Task: estimate the r²SCAN result for Li7Mg4Bi5 (I-4).
Answer: volume per atom 24.3 Å³/atom

Q: What does r²SCAN give for Co3Fe2Y (P6/mmm)?
A: The volumetric mass density is 7.39 g/cm^3, the energy relative to competing phases is 38 meV atom⁻¹, the E_coh per atom is 4.74 eV per atom and the density of states at the Fermi level is 0.46 per eV per atom.

Task: estimate the HSE06 result for CdLu2Tl2Te5 (P3m1).
Answer: volume per atom 34.4 Å³/atom

Q: What does r2SCAN+U give for CrNiBi2O6 (R3)?
A: The formation energy from the elements is -1.53 eV per atom.

Task: estimate the r²SCAN result for Sn6Rh6Ti5 (R-3m).
Answer: volume per atom 18.9 Å³/atom

Q: What does r²SCAN give for Si3N4 (silicon nitride) (P-43m)?
A: The total magnetic moment per atom is 0.00 μB/atom.

Q: What does r2SCAN0 give for Al2SiO5 (P21)?
A: The formation energy from the elements is -3.28 eV per atom.
Experimentally, Al2SiO5 (phase not stated) has a formation enthalpy of -619.5 kcal/mol (298 K).

Q: What does HSE06 give for ordered NbI3.5Cl0.5 (Cc)?
A: The calculated band gap Eg is 1.28 eV.

Task: estimate the linear response in PBEsol result for FeLiP (P4/nmm).
Answer: electron-phonon coupling strength 0.16

Q: What does r²SCAN give for BeScB (P63/mmc)?
A: The tensile modulus is 255 GPa.

Q: What does r²SCAN give for YAgS2 (P212121)?
A: The volumetric mass density is 4.88 g/cm^3 and the E_coh per atom is 4.78 eV per atom.

Task: estimate the r²SCAN result for AgSrGe3 (I4mm).
Answer: volumetric mass density 6.25 g/cm^3, energy relative to competing phases 77 meV atom⁻¹, E_coh per atom 3.54 eV per atom and density of states at the Fermi level 0.27 per eV per atom

Task: estimate the r2SCAN+D4 result for Sb2OS2 (antimony oxysulfide) (P-1).
Answer: formation energy from the elements -0.65 eV per atom

Q: What does r²SCAN give for PbCu2O2(OH)2 (Cc)?
A: The volume per atom is 11.9 Å³/atom.

Q: What does r2SCAN+rVV10 give for RuKCl6 (F-43m)?
A: The total magnetic moment per atom is 0.00 μB/atom.

Q: What does r²SCAN give for Mo3TaB2C2 (Amm2)?
A: The formation energy from the elements is -0.47 eV per atom.